Relaxed structures from a DFT study of P substituting for Ni at the coincidence interface of Si-terminated NiSi2(111) with N-terminated TiN(111)

They can include metastable forms and reference structures, such as a clean host or a free molecule. Learned potentials proposed many of the starting structures, and made any amorphous part.

A periodic cell (N48Ni36Si72Ti36), relaxed in r2SCAN with the first 45 atoms held:
192
Lattice="9.52 3.2978 0 -7.616 6.5957 0 -0.0159 -0.3525 24.9285" pbc="T T T"
Ti 0.306 1.656 19.233
Ti 2.287 3.661 19.218
Ti -0.454 4.377 19.205
Ti -3.348 4.911 19.335
Ti -6.318 5.461 19.349
Ti 3.211 0.944 19.36
Ti -2.504 2.222 19.355
Ti 8.033 2.756 19.421
Ti 5.094 3.204 19.421
Ti 4.212 5.913 19.357
Ti 1.45 6.527 19.365
Ti -1.447 7.036 19.392
N 1.895 2.041 20.399
N -0.888 2.814 20.391
N 1.159 4.834 20.39
N 4.813 1.485 20.456
N 6.697 3.858 20.46
N -1.688 5.34 20.525
N 0.177 7.631 20.457
N 0.099 0.089 20.561
N -3.789 3.319 20.61
N 3.753 4.257 20.557
N -4.71 5.871 20.609
N 3.059 7.093 20.62
Si -4.98 4.329 21.495
Si 1.004 1.163 21.707
Si -1.187 4.036 21.697
Si 2.369 4.491 21.696
Si 6.536 4.207 22.139
Si 0.58 7.601 22.135
Si -3.011 7.752 22.138
Ni -3.132 3.182 22.677
Ni -4.908 6.486 22.681
Ni 2.627 6.594 22.68
Ni 0.74 3.223 22.897
Ni 8.427 3.162 22.915
Ni 4.562 3.312 22.918
Ni -1.251 6.493 22.939
Si -1.142 2.089 23.432
Si 2.664 2.154 23.442
Si 0.696 5.419 23.445
Si 6.453 2.124 23.494
Si -3.08 5.336 23.52
Si 4.481 5.473 23.521
Si 2.723 8.744 23.526
Si -3.08 3.614 0.056
Si -4.921 6.9 0.055
Si 2.676 6.969 0.059
Si 0.767 3.639 0.176
Si 8.435 3.647 0.189
Si 4.537 3.684 0.194
Si -1.163 6.889 0.206
Ni 2.672 2.495 0.91
Ni -1.173 2.561 0.903
Ni 6.474 2.551 0.884
Ni 0.797 5.871 0.902
Ni -3.065 5.798 0.952
Ni 4.551 5.883 0.952
Ni 2.711 9.148 0.956
Si 2.665 4.733 1.649
Si 0.75 1.462 1.676
Si -4.95 4.755 1.728
Si -1.123 4.756 1.663
Si 6.462 4.759 1.661
Si -3.04 8.024 1.66
Si 0.778 8.062 1.659
Si -1.141 2.609 3.235
Si 2.669 2.576 3.238
Si 6.483 2.6 3.222
Si 0.784 5.899 3.226
Si -6.84 5.901 3.259
Si -3.055 5.884 3.256
Si 4.582 5.915 3.255
Ni 0.74 1.513 4.012
Ni -1.118 4.825 3.986
Ni 2.685 4.782 3.962
Ni 6.489 4.804 3.979
Ni -3.029 8.093 3.975
Ni 0.762 8.102 3.968
Ni -4.949 4.813 4.052
Si 4.604 3.71 4.75
Si -3.015 3.706 4.757
Si 0.77 3.71 4.776
Si 8.371 3.709 4.8
Si -4.961 7.041 4.788
Si -1.133 7.01 4.792
Si 2.658 6.995 4.754
Si 4.577 1.578 6.319
Si 2.711 4.84 6.313
Si 0.752 8.116 6.309
Si -1.112 4.817 6.384
Si -4.951 4.872 6.356
Si 6.562 4.885 6.383
Si 0.662 1.618 6.459
Ni -3.046 3.799 6.998
Ni 0.83 3.821 7.03
Ni 4.628 3.763 7.005
Ni 2.655 7.027 7.025
Ni 8.346 3.648 7.077
Ni -4.964 7.116 7.059
Ni -1.153 7.077 7.078
Si -6.814 5.911 7.797
Si 4.581 5.942 7.791
Si -3.049 6.004 7.818
Si 2.721 2.743 7.887
Si 0.737 5.975 7.878
Si 6.434 2.7 8.04
Ni -1.033 2.62 8.323
Si -2.94 3.794 9.255
Si 8.537 3.72 9.355
Si 0.785 3.863 9.383
Si 2.532 7.029 9.427
Si -4.975 7.275 9.455
Si -1.162 7.32 9.517
Si 4.922 3.778 9.778
Ni 4.581 6.046 10.006
Ni -6.694 5.909 10.063
Ni 0.564 5.985 10.144
Ni -3.008 6.136 10.061
Ni 0.601 1.794 10.198
Ni 2.865 2.883 10.16
Si -4.758 4.893 10.479
Ni 0.54 8.431 10.518
Si -1.481 2.582 10.693
Si 4.522 1.573 11.216
Si 6.855 3.614 11.338
Si -1.407 5.074 11.32
Si 2.377 3.709 12.171
Si 4.333 5.966 12.178
Si 1.199 6.506 12.171
Si 0.39 1.621 12.312
Si -6.272 5.522 12.253
N 2.893 7.093 12.862
N 4.781 1.554 12.978
N 3.797 4.439 13.046
N 1.228 4.893 13.038
N 0.211 0.002 13.122
N 1.894 2.241 13.141
N 6.756 3.718 13.103
N -1.743 5.316 13.056
N -4.842 5.905 13.22
N 5.638 6.443 13.219
N 0.221 7.515 13.198
N -0.77 2.553 13.258
Ti -3.116 6.47 14.131
Ti -2.178 3.687 14.189
Ti -1.171 8.604 14.191
Ti 3.646 2.603 14.344
Ti 5.513 4.76 14.334
Ti -1.264 0.965 14.373
Ti -0.29 5.92 14.35
Ti 1.73 0.521 14.496
Ti 0.679 3.276 14.456
Ti -4.959 4.328 14.473
Ti 2.637 5.408 14.515
Ti 1.628 8.201 14.473
N -3.389 4.844 15.539
N -1.514 7.04 15.515
N 3.325 0.997 15.577
N 0.389 1.578 15.618
N -2.482 2.094 15.565
N 7.983 2.651 15.601
N 5.172 3.163 15.563
N 2.333 3.76 15.6
N -0.593 4.314 15.576
N -6.266 5.43 15.645
N 4.216 5.947 15.643
N 1.355 6.537 15.62
Ti 4.851 1.536 16.822
Ti 2.021 2.136 16.824
Ti -0.891 2.662 16.802
Ti -3.745 3.179 16.826
Ti 6.731 3.74 16.847
Ti 1.047 4.896 16.833
Ti -1.845 5.401 16.76
Ti -4.653 5.962 16.83
Ti 0.095 -0.083 16.867
Ti 3.894 4.325 16.853
Ti 2.953 7.097 16.898
Ti 0.112 7.626 16.861
N 0.711 3.224 17.992
N -2.151 3.793 18.041
N 1.668 0.472 18.061
N -1.246 1.033 18.076
N 6.43 2.114 18.143
N 3.613 2.614 18.077
N -4.978 4.325 18.1
N 5.473 4.844 18.108
N 2.647 5.417 18.065
N -0.214 6.009 18.061
N -3.056 6.514 18.091
N 1.66 8.195 18.118

A periodic cell (N48Ni35PSi72Ti36), relaxed in r2SCAN with the first 45 atoms held:
192
Lattice="9.52 3.2978 0 -7.616 6.5957 0 -0.0159 -0.3525 24.9285" pbc="T T T"
Ti 0.306 1.656 19.233
Ti 2.287 3.661 19.218
Ti -0.454 4.377 19.205
Ti -3.348 4.911 19.335
Ti -6.318 5.461 19.349
Ti 3.211 0.944 19.36
Ti -2.504 2.222 19.355
Ti 8.033 2.756 19.421
Ti 5.094 3.204 19.421
Ti 4.212 5.913 19.357
Ti 1.45 6.527 19.365
Ti -1.447 7.036 19.392
N 1.895 2.041 20.399
N -0.888 2.814 20.391
N 1.159 4.834 20.39
N 4.813 1.485 20.456
N 6.697 3.858 20.46
N -1.688 5.34 20.525
N 0.177 7.631 20.457
N 0.099 0.089 20.561
N -3.789 3.319 20.61
N 3.753 4.257 20.557
N -4.71 5.871 20.609
N 3.059 7.093 20.62
Si -4.98 4.329 21.495
Si 1.004 1.163 21.707
Si -1.187 4.036 21.697
Si 2.369 4.491 21.696
Si 6.536 4.207 22.139
Si 0.58 7.601 22.135
Si -3.011 7.752 22.138
Ni -3.132 3.182 22.677
Ni -4.908 6.486 22.681
Ni 2.627 6.594 22.68
Ni 0.74 3.223 22.897
Ni 8.427 3.162 22.915
Ni 4.562 3.312 22.918
Ni -1.251 6.493 22.939
Si -1.142 2.089 23.432
Si 2.664 2.154 23.442
Si 0.696 5.419 23.445
Si 6.453 2.124 23.494
Si -3.08 5.336 23.52
Si 4.481 5.473 23.521
Si 2.723 8.744 23.526
Si -3.107 3.583 0.053
Si -4.945 6.869 0.054
Si 2.65 6.932 0.054
Si 0.736 3.597 0.176
Si 4.515 3.647 0.192
Si 8.397 3.603 0.187
Si -1.194 6.848 0.206
Ni -1.213 2.511 0.892
Ni 2.65 2.458 0.904
Ni 6.442 2.5 0.898
Ni 0.769 5.824 0.899
Ni 2.675 9.104 0.939
Ni -3.1 5.757 0.954
Ni 4.521 5.842 0.955
Si 0.72 1.415 1.649
Si -1.158 4.702 1.645
Si -4.993 4.711 1.72
Si 2.635 4.687 1.651
Si 6.424 4.708 1.665
Si -3.077 7.977 1.674
Si 0.748 8.009 1.657
Si -1.204 2.517 3.218
Si 2.626 2.506 3.23
Si 6.423 2.513 3.237
Si 0.726 5.816 3.218
Si 2.617 9.122 3.236
Si -3.116 5.803 3.254
Si 4.524 5.841 3.255
Ni 0.696 1.433 3.962
Ni -5.031 4.744 4.041
Ni -1.178 4.718 3.955
Ni 2.629 4.705 3.969
Ni 6.424 4.714 3.992
Ni -3.095 8.002 4.008
Ni 0.715 8.01 3.977
Si -3.092 3.625 4.718
Si 0.707 3.617 4.746
Si 4.541 3.626 4.773
Si 8.326 3.624 4.754
Si -1.186 6.89 4.761
Si 2.603 6.905 4.773
Si -5.043 6.952 4.792
Si 2.63 4.725 6.31
Si -5.091 4.789 6.342
Si -3.118 8.041 6.333
Si 0.684 7.998 6.31
Si 0.598 1.496 6.378
Si -1.217 4.656 6.354
Si 6.473 4.792 6.399
Ni -3.22 3.716 6.94
Ni 8.305 3.56 7.018
Ni 0.741 3.678 7.003
Ni -1.21 6.906 7.045
Ni 4.533 3.633 7.057
Ni 2.578 6.902 7.078
Ni -5.081 7.011 7.092
Si 4.501 5.815 7.836
Si -3.128 5.883 7.776
Si 2.565 9.085 7.844
Si 6.384 2.503 7.86
Si 2.62 2.63 7.897
Si 0.678 5.832 7.901
Ni -1.27 2.552 8.215
Si -3.112 3.726 9.181
Si 0.607 3.661 9.273
Si 8.21 3.655 9.292
Si -1.197 6.939 9.436
Si -4.93 7.041 9.394
Si 4.534 3.656 9.514
Si 2.513 6.815 9.488
Ni -3.099 5.942 10.043
Ni 6.434 2.48 10.125
Ni 4.596 5.866 10.101
Ni 2.517 9.079 10.128
Ni 2.585 2.664 10.203
Ni 0.553 5.744 10.19
P 0.67 1.425 10.398
Si -4.936 4.767 10.515
Si -1.529 2.675 10.561
Si 4.584 1.51 11.212
Si -1.423 5.015 11.335
Si 0.469 7.805 11.257
Si 6.537 4.271 11.433
Si 2.316 3.769 12.222
Si 4.301 6.027 12.272
Si -6.188 5.434 12.354
Si 0.449 1.575 12.513
N 4.77 1.553 12.994
N -1.75 5.318 13.041
N 0.203 7.67 13.025
N 6.717 3.838 13.127
N 3.781 4.443 13.053
N 3.076 7.128 13.107
N 0.256 -0.037 13.168
N 1.931 2.219 13.192
N -0.746 2.545 13.246
N 1.171 4.775 13.168
N -3.84 3.166 13.256
N -4.789 5.959 13.284
Ti -0.173 5.962 14.143
Ti -3.072 6.485 14.143
Ti 6.428 2.07 14.184
Ti -2.154 3.713 14.222
Ti -1.29 0.976 14.404
Ti 3.647 2.624 14.352
Ti 5.474 4.805 14.403
Ti 1.616 8.17 14.392
Ti 0.704 3.298 14.496
Ti -4.927 4.336 14.513
Ti 2.606 5.467 14.46
Ti 1.752 0.498 14.582
N -0.571 4.351 15.543
N -1.48 7.053 15.463
N 3.344 1.008 15.6
N 0.386 1.569 15.643
N -2.473 2.109 15.588
N 7.991 2.655 15.585
N 5.174 3.176 15.582
N 2.342 3.771 15.612
N -3.349 4.868 15.566
N 1.335 6.55 15.581
N -6.269 5.43 15.664
N 4.208 5.96 15.657
Ti -1.808 5.426 16.742
Ti 4.853 1.553 16.825
Ti -0.877 2.656 16.824
Ti -3.729 3.194 16.849
Ti 1.04 4.914 16.813
Ti 0.109 7.632 16.823
Ti 0.089 -0.081 16.88
Ti 2.018 2.127 16.853
Ti 6.726 3.749 16.855
Ti 3.898 4.33 16.861
Ti -4.619 5.96 16.862
Ti 2.952 7.104 16.882
N 0.715 3.238 17.994
N -2.137 3.808 18.038
N 1.667 0.464 18.066
N -1.247 1.036 18.082
N 6.436 2.117 18.139
N 3.617 2.619 18.084
N -4.978 4.325 18.109
N 5.471 4.849 18.116
N 2.646 5.422 18.065
N -0.203 6.021 18.061
N -3.042 6.519 18.095
N 1.655 8.189 18.116

A periodic cell (N48Ni35PSi72Ti36), relaxed in r2SCAN with the first 45 atoms held:
192
Lattice="9.52 3.2978 0 -7.616 6.5957 0 -0.0159 -0.3525 24.9285" pbc="T T T"
Ti 0.306 1.656 19.233
Ti 2.287 3.661 19.218
Ti -0.454 4.377 19.205
Ti -3.348 4.911 19.335
Ti -6.318 5.461 19.349
Ti 3.211 0.944 19.36
Ti -2.504 2.222 19.355
Ti 8.033 2.756 19.421
Ti 5.094 3.204 19.421
Ti 4.212 5.913 19.357
Ti 1.45 6.527 19.365
Ti -1.447 7.036 19.392
N 1.895 2.041 20.399
N -0.888 2.814 20.391
N 1.159 4.834 20.39
N 4.813 1.485 20.456
N 6.697 3.858 20.46
N -1.688 5.34 20.525
N 0.177 7.631 20.457
N 0.099 0.089 20.561
N -3.789 3.319 20.61
N 3.753 4.257 20.557
N -4.71 5.871 20.609
N 3.059 7.093 20.62
Si -4.98 4.329 21.495
Si 1.004 1.163 21.707
Si -1.187 4.036 21.697
Si 2.369 4.491 21.696
Si 6.536 4.207 22.139
Si 0.58 7.601 22.135
Si -3.011 7.752 22.138
Ni -3.132 3.182 22.677
Ni -4.908 6.486 22.681
Ni 2.627 6.594 22.68
Ni 0.74 3.223 22.897
Ni 8.427 3.162 22.915
Ni 4.562 3.312 22.918
Ni -1.251 6.493 22.939
Si -1.142 2.089 23.432
Si 2.664 2.154 23.442
Si 0.696 5.419 23.445
Si 6.453 2.124 23.494
Si -3.08 5.336 23.52
Si 4.481 5.473 23.521
Si 2.723 8.744 23.526
Si -3.1 3.545 0.052
Si -4.944 6.827 0.058
Si 2.651 6.897 0.053
Si 0.745 3.548 0.175
Si 4.517 3.598 0.191
Si 8.403 3.556 0.189
Si -1.192 6.796 0.203
Ni 2.653 2.406 0.909
Ni 6.444 2.44 0.883
Ni -1.199 2.463 0.894
Ni 0.775 5.775 0.891
Ni 4.524 5.795 0.942
Ni -3.098 5.706 0.951
Ni 2.674 9.055 0.954
Si 2.639 4.634 1.643
Si 6.431 4.648 1.633
Si -1.153 4.651 1.643
Si 0.728 1.36 1.672
Si -4.989 4.656 1.723
Si -3.074 7.918 1.679
Si 0.746 7.952 1.666
Si -1.187 2.43 3.218
Si 2.627 2.418 3.239
Si 6.426 2.415 3.221
Si 0.736 5.729 3.212
Si 4.532 5.758 3.236
Si -3.115 5.722 3.253
Si 2.614 9.038 3.257
Ni -1.169 4.638 3.947
Ni 6.433 4.607 3.931
Ni 0.704 1.344 4.008
Ni 2.642 4.62 3.953
Ni -5.024 4.656 4.044
Ni -3.093 7.911 4.009
Ni 0.701 7.912 3.993
Si -3.08 3.511 4.671
Si 0.716 3.538 4.759
Si 4.553 3.53 4.754
Si 8.321 3.529 4.765
Si -1.201 6.792 4.804
Si 2.606 6.813 4.772
Si -5.033 6.858 4.847
Si -1.206 4.538 6.342
Si 2.634 4.628 6.287
Si 6.476 4.616 6.319
Si -5.07 4.662 6.343
Si -3.127 7.935 6.347
Si 0.665 7.867 6.327
Si 0.595 1.385 6.459
Ni -3.177 3.495 6.871
Ni 8.277 3.418 7.029
Ni 4.54 3.531 7.031
Ni 0.761 3.601 7.018
Ni -1.263 6.771 7.114
Ni 2.582 6.793 7.069
Ni -5.036 6.877 7.175
Si -3.165 5.639 7.829
Si 4.493 5.7 7.808
Si 6.378 2.429 7.882
Si 2.64 2.558 7.919
Si 0.683 5.729 7.915
Si 2.548 8.971 7.866
Ni -1.169 2.418 8.28
Si -3.13 3.508 9.09
Si 0.681 3.624 9.34
Si 8.296 3.526 9.367
Si 4.564 3.638 9.449
Si -1.22 6.936 9.401
Si 2.468 6.751 9.518
Si -5.321 7.169 9.466
Ni 4.566 5.825 10.101
Ni 0.345 1.595 10.208
Ni 6.429 2.465 10.155
Ni 2.669 2.733 10.23
Ni 0.482 5.745 10.194
Ni 2.569 8.965 10.163
Si -4.869 4.759 10.373
P -3.11 6.259 10.56
Si -1.549 2.692 10.693
Si 0.502 7.811 11.252
Si 4.561 1.774 11.386
Si 6.487 4.281 11.446
Si -1.326 4.999 11.442
Si 2.309 3.78 12.221
Si 0.399 1.614 12.332
Si -6.186 5.467 12.312
Si 4.31 6.031 12.27
N 0.203 7.689 13.029
N 0.258 0.003 13.142
N 4.779 1.639 13.119
N 6.706 3.846 13.144
N 3.775 4.46 13.075
N -1.751 5.351 13.105
N 3.095 7.153 13.083
N 1.901 2.232 13.16
N 1.162 4.794 13.166
N -0.764 2.567 13.263
N -3.835 3.176 13.262
N -4.775 5.976 13.253
Ti 6.45 2.091 14.2
Ti -2.153 3.712 14.233
Ti -0.166 5.985 14.176
Ti -3.082 6.506 14.184
Ti -1.254 0.991 14.385
Ti 3.61 2.668 14.405
Ti 5.477 4.823 14.412
Ti 1.643 8.195 14.38
Ti 1.738 0.539 14.519
Ti 0.687 3.292 14.462
Ti -4.933 4.36 14.502
Ti 2.599 5.491 14.453
N -1.479 7.072 15.485
N 3.331 1.023 15.602
N 0.386 1.582 15.636
N -2.472 2.117 15.591
N 7.995 2.671 15.583
N 5.173 3.195 15.598
N 2.327 3.796 15.617
N -0.568 4.362 15.554
N -3.35 4.882 15.569
N -6.266 5.452 15.649
N 1.338 6.569 15.585
N 4.205 5.977 15.655
Ti 4.854 1.566 16.833
Ti 2.013 2.131 16.846
Ti -0.88 2.669 16.823
Ti 1.045 4.92 16.811
Ti -1.815 5.435 16.758
Ti 0.109 7.644 16.826
Ti 0.089 -0.074 16.866
Ti -3.734 3.218 16.853
Ti 6.726 3.767 16.867
Ti 3.899 4.35 16.872
Ti -4.632 5.977 16.852
Ti 2.945 7.113 16.876
N 0.715 3.242 17.993
N -2.137 3.813 18.041
N 1.664 0.472 18.065
N -1.243 1.041 18.081
N 6.436 2.124 18.141
N 3.611 2.627 18.083
N -4.984 4.336 18.106
N 5.472 4.858 18.116
N 2.643 5.434 18.068
N -0.203 6.025 18.06
N -3.048 6.524 18.095
N 1.657 8.198 18.115
